Simulation summary

Crystal, Case, Functional, Remark, Result
"methyl-terminated amorphous SiO2 with residual OH (2.8 Si-CH3 and 1.4 OH per nm²), a model of SiOCH", "reaction OH* + CF3COOH → O2CCF3* + H2O, at a gas pressure of 10 Pa, in a 1.45 nm² simulation cell", transition-state theory on HSE06-D3(BJ)//r2SCAN+rVV10, not checked against measurements; one patch of a glass that a learned potential made; the slab may have a lower form, "Arrhenius desorption energy E_des of the gaseous product, T = 250 °C 0.21 eV; log10 of the desorption rate constant of the gaseous product in s⁻¹ at 250 °C 12.8"
a-Si3N4 slab terminated by NH2 (4.3 nm⁻²) and NH (4.3 nm⁻²), "reaction C5H9O2* + H2O → tBuCOOH + OH* at a full inhibitor layer of pivalic acid (bound by tBuCOOH + NH2* → C5H9O2* + NH3; 3.4 per nm²), at a gas pressure of 10 Pa, in a 1.16 nm² simulation cell", transition-state theory on rev-vdW-DF2//r2SCAN+rVV10, r2SCAN+rVV10 missed its lab check on layers' densities and losses; its edge-sharing tetrahedra may be unusually reactive; one patch of a glass that a learned potential made; the slab has a lower form, "Arrhenius desorption energy E_des of the gaseous product, T = 250 °C 0.79 eV; log10 of the desorption rate constant of the gaseous product in s⁻¹ at 250 °C 10.0"
a-HfO2 with a surface OH coverage of 6.7 per nm², "reaction O-H* + Hf(OtBu)4 → O-Hf(OtBu)3* + tBuOH (Hf(OtBu)4 = tetrakis(tert-butoxo)hafnium), at a gas pressure of 10 Pa, in a 2.39 nm² simulation cell", transition-state theory on optB88-vdW//r2SCAN+rVV10, not checked against measurements; includes a surface proton's move; one patch of a glass that a learned potential made, "Arrhenius desorption energy E_des of the gaseous product, T = 250 °C 0.76 eV; log10 of the desorption rate constant of the gaseous product in s⁻¹ at 250 °C 11.8"
a-Al2O3 with a surface OH coverage of 7.2 per nm², "reaction [C8H17S]* + MoO2Cl2 → Cl* + [C8H17S]MoO2Cl at a full inhibitor layer of 1-octanethiol (bound by OctSH + OH* → C8H17S* + H2O; 4.5 per nm²), less one molecule per cell,, at a gas pressure of 10 Pa, in a 1.11 nm² simulation cell", transition-state theory on optB88-vdW//r2SCAN+rVV10, not checked against measurements; one patch of a glass that a learned potential made; the slab has a lower form; with estimated vibrations, "Arrhenius desorption energy E_des of the gaseous product, T = 400 °C 1.57 eV; log10 of the desorption rate constant of the gaseous product in s⁻¹ at 400 °C 7.6"
a-TiO2 with a surface OH coverage of 4.1 per nm², "reaction O-H* + SiMe2(NMe2)2 → O-SiMe2(NMe2)* + HNMe2 (SiMe2(NMe2)2 = bis(dimethylamino)dimethylsilane), at a gas pressure of 10 Pa, in a 1.46 nm² simulation cell", transition-state theory on rev-vdW-DF2//r2SCAN+rVV10, not checked against measurements; one patch of a glass that a learned potential made, "Arrhenius desorption energy E_des of the gaseous product, T = 250 °C 0.46 eV; log10 of the desorption rate constant of the gaseous product in s⁻¹ at 250 °C 11.5"